{"formula": "C15 Al2Sc", "xc": "r2SCAN + Boltzmann transport", "remark": "this method missed its lab check", "phonon-limited resistivity at 295 K [μΩ cm]": 15.9, "phonon-limited resistivity at 373 K [μΩ cm]": 20.9, "phonon-limited resistivity at 673 K [μΩ cm]": 38.7}
{"formula": "bare monoclinic HfO2(001)", "case": "etch step *Hf + *OH + HF(g) → *Hf-F + H2O(g) (HF turning OH into H2O; once the site has reacted with 1 HF), 1.06 nm² cell", "xc": "rev-vdW-DF2//r2SCAN+rVV10", "remark": "not checked against measurements; a lower path may exist; the surface is metastable, as it has a lower form", "activation barrier (from the adsorbed state) [eV]": 0.62, "transition-state energy (relative to the separated reactants) [eV]": -0.07, "reverse barrier (from the adsorbed products) [eV]": 0.63}
{"formula": "dissociation of adsorbed AlHF into adsorbed AlH and F on W(110)", "xc": "optB88-vdW//rev-vdW-DF2", "remark": "the same calculation in rev-vdW-DF2 missed its lab check", "activation barrier from the adsorbed reactant [eV]": 1.17}
{"formula": "P impurity at a coherent Rh(111)–Ru(0001) interface", "case": "1 solute per 0.75 nm², 1:1 surface unit cell match, twist angle 0°, Ru strain -0.6% and -0.6%", "xc": "r2SCAN meta-GGA", "remark": "not checked against measurements; an idealized interface, with no sites tried inside the Ru; the host has moments that may be an artifact; the conductor would break within itself first", "free-surface segregation energy from a substitutional site in bulk Rh (negative if bound) (solute on the Ru fracture surface) [eV]": -1.82}